DFT results

According to ωB97M-V//ωB97X-D3(BJ), the oxidative addition reaction Mo(CH2CHCHCH2)2 + CH4 → MoH(CH2CHCHCH2)2(CH3) in the gas phase has an Eckart tunnelling correction κ at 100 °C for the highest transition state in the singlet channel of 1.5, an Eckart tunnelling correction κ at 200 °C for the highest transition state in the singlet channel of 1.3, an Eckart tunnelling correction κ at 300 °C for the highest transition state in the singlet channel of 1.2 and an Eckart tunnelling correction κ at 400 °C for the highest transition state in the singlet channel of 1.1.
According to r2SCAN+rVV10, a surface Co atom (bonded to 9 Co, and to Al of the adsorbate; level with the adsorbate-free surface's top heavy atom) beside intact adsorbed AlMe2Cl on bare Co(0001) surface (coverage 1.19 per nm²) (remark: partly dissociated, with a bond stretched by over 18%; at best metastable, as a reacted form is lower) has a shortest Co–Co bond length of 2.39 Å, a largest bonded Co–Co distance of 2.51 Å and a r(Co_surf–Al_ads) of 2.51 Å.
At the DFT-r2SCAN level, a Zn atom (bonded to 4 O; 3.46 Å from the defect) at an O vacancy holding one H (charge +1; as H on metal; the missing O was bonded to 2 In and 1 Ga; nearest metals In at 1.9 Å, In at 2.1 Å, Ga at 2.7 Å, Ga at 3.1 Å and Ga at 3.4 Å) in amorphous In-Ga-Zn-O (In:Ga:Zn = 3:2:1) (remark: not checked against measurements; a learned potential made the glass; without the cell's charged background, about 0.2 eV higher per unit of positive charge; with the core hole its sign may differ) shows an initial-state Zn 1s core-level shift (CLS) from the mean Zn binding energy in the defect-free film of 0.12 eV and a Zn 1s binding energy shift in the initial-state approximation, relative to the same atom without the defect of -0.04 eV.
According to DFT-r2SCAN, S at the O position neighboring N at the O position in B4 zinc monoxide (charge +2, C1 symmetry) has a d(S–N) at the defect of 1.700 Å and a total spin magnetic moment of 1 μ_B.
According to DFT-r2SCAN, P at the Σ5 (210)[001] symmetric tilt boundary in body-centred cubic W (1.11 solute atoms per nm²) (remark: this method missed its lab check) has an E_seg at the most stable site (reference: most stable site in bulk W, negative = bound) of -3.50 eV.
According to ωB97M-V//ωB97X-D3(BJ), the product complex of the gas-phase ligand exchange Rh(Me-amd)(CO)2 + SiH2Cl2 → RhCl(CO)2 + SiH2ClN(C(CH3)(NCH3))(CH3) (singlet; Me-amd: N,N'-dimethylacetamidinate) (remark: not checked against measurements) has a relative enthalpy ΔH at 298 K (isolated reactants taken as zero) of -83.0 kJ/mol.
According to PBEsol on r2SCAN geometries, an additional rhodium atom in the amorphous Al2SiO5 matrix (charge +3, Fermi level at mid-gap, mean over cells' lowest sites) (remark: not checked against measurements; a learned potential made the glass) has a dissolution energy relative to bulk Rh of 5.89 eV and a solution energy relative to a free Rh atom of -0.78 eV.
According to DFT-HSE06, an interstitial C defect in the near-interface region of a SiO2/4H-SiC(1-100) stack (1.1 Å into the amorphous SiO2 from interface 1, bonded to 1 C + 1 O at charge +2, bonded to 1 O at charge -2) (remark: one site in one model; its rebonding leaves an atom further out short of a bond) has a total spin magnetic moment (q = -1) of 1 μ_B, a distance from the C atom to its nearest bonded neighbor, O, in the -1 charge state of 1.182 Å, a Q(C) from IAO analysis, charge state -1 of 0.27 e and a maximum Hirshfeld spin moment on a single atom (C), charge state -1 of 0.47 μ_B.
According to r2SCAN+rVV10, a surface O atom (bonded to H and 2 Al, and to Ir of the adsorbate; donating an H bond to O; 0.1 Å above the adsorbate-free surface's top heavy atom; one of 2 alike) beside the adsorbed product of the step O-H* + Ir(acac)3 → O-Ir(acac)2* + Hacac on hydroxylated α-Al2O3 (0001) facet with bridge-bonded OH at a surface concentration of 15.3/nm² (coverage 0.73 per nm²) (remark: the product may have lower forms) has a bond distance R(O–H) of 0.97 Å, a min. O-Al bond distance of 1.85 Å, a longest O-Al bond distance of 2.19 Å, a r(O_surf–Ir_ads) of 2.05 Å and a H···O distance of the donated hydrogen bond of 1.86 Å.
According to DD-PBE0 on HSE06 geometries, Pt at a substitutional site in cubic diamond (carbon) (charge -2, spin 1, about C3v symmetry, nucleus: C with 4 C at 1.54 to 1.57 Å, 2.91 Å from the atom with the most spin, mean of 6 alike) (remark: the ground state is unsure) has an A_iso(¹³C) of 8.77 MHz, a b(¹³C) (where A∥ = a + 2b) of 0.57 MHz and a N↑ − N↓ in the atom's Voronoi cell of 0.014 electrons.
At the harmonic transition-state theory on RPBE//rev-vdW-DF2 level, the reaction TaCp(CO)4* → TaCp(CO)3* + CO* on N-terminated ε-TaN(10-11) shows a log10 kf(200 °C) in s⁻¹ of 10.3, a log10 kf(300 °C) in s⁻¹ of 11.0, a log10 kf(400 °C) in s⁻¹ of 11.4, a lg(k_rev/s⁻¹) at 300 °C, site-normalised, unit coverages of -1.6 and a reactive sticking coefficient at 300 °C (log10) of 0.0.
According to DFT-r2SCAN, an In atom (bonded to 5 O; 3.10 Å from the defect) at interstitial H (charge -1; as H on metal; nearest metals Ga at 1.7 Å, Ga at 1.8 Å, Ga at 2.6 Å, Zn at 2.7 Å and In at 3.1 Å) in amorphous In-Ga-Zn-O (In:Ga:Zn = 1:4:1) (remark: such values missed their lab check, which had only other elements; a learned potential made the glass; usually not the lowest form at this charge) has a nuclear quadrupole interaction constant C_Q(¹¹⁵In) of 306 MHz and an EFG asymmetry parameter η of 0.46.
At the rev-vdW-DF2//r2SCAN+rVV10 level, the removal of one surface atom as AsF3(g) on F/GaAs(110) with 8.9 F atoms nm⁻² adsorbed on the originally clean surface (1.35 nm² cell) (remark: not checked against measurements; a rebuilt layer, which a real surface needn't reach; an upper bound) shows an E_removal (easiest site found, any ligands from the surface) of 2.95 eV.
According to DFT-r2SCAN, an O atom (bonded to 3 In; to 4 In without the defect; 3.06 Å from the defect) at an O vacancy holding one H (charge +1; as H on metal; the missing O was bonded to 4 In; nearest metals In at 2.0 Å, In at 2.3 Å, In at 2.4 Å, In at 2.8 Å and In at 4.0 Å) in In2O3 in the amorphous phase (remark: not checked against measurements; a learned potential made the glass; without the cell's charged background, about 0.2 eV higher per unit of positive charge; with the core hole its sign may differ) has an initial-state O 1s core-level shift (CLS) from the mean O binding energy in the defect-free film of 0.17 eV and an O 1s binding energy shift in the initial-state approximation, relative to the same atom without the defect of -0.12 eV.
According to r2SCAN ΔSCF on r2SCAN+rVV10 geometries, a Si atom (bonded to 2 C and 2 N, and to O of the surface) of intact adsorbed SiMe2(NMe2)2 on hexagonal La2O3 with a bare (0001) surface (coverage 0.83 per nm²) (remark: its lab check passed, but had no case like this; a little less sure, as it converged slowly) has an EB(Si 2p3/2) (adsorbate-free surface E_vac = 0, calibrated to one experimental line) of 105.02 eV.
At the RPBE level, a H interstitial defect neighboring Sn at a substitutional site in germanium-I (at the measured lattice, charge -1, C3v symmetry, local vibrational mode: the 2nd highest of 2, a bend or wag of H across its bond to Ge, 2-fold degenerate) (remark: the cell may be too small) shows an ω_harm (64-site cell, 1 k-point) of 715 1/cm.